When interstitial Ta in monoclinic HfO2 (P21/c) (charge +1, atom: Ta with 7 O at 2.08 to 2.40 Å and 3 Hf at 2.57 to 2.83 Å, part of the defect) is calculated with r2SCAN ΔSCF (remark: such values missed their lab check, which had only other elements; the frozen core may make Ta's shifts 10 to 20% too large), the core-level Ta 4f binding-energy shift (relative to Ta on Hf's site at charge +1) is -4.33 eV, the initial-state part of the Ta 4f shift (relative to Ta on Hf's site at charge +1) is -3.70 eV and the final-state (screening) part of the Ta 4f shift (relative to Ta on Hf's site at charge +1) is -0.63 eV.